Calculations on the N(CH3)3 adsorbate on the Al/Ru-terminated RuAl(110) facet with detailed balance with unit sticking on r²SCAN+rVV10//rev-vdW-DF2 (remark: the same calculation in rev-vdW-DF2 missed its lab check on binding energies; the slab's lower magnetic state isn't used) yield a base-10 logarithm of the desorption rate constant in s⁻¹ at 200 °C of 4.5, a base-10 logarithm of the desorption rate constant in s⁻¹ at 300 °C of 6.6 and a base-10 logarithm of the desorption rate constant in s⁻¹ at 400 °C of 8.1.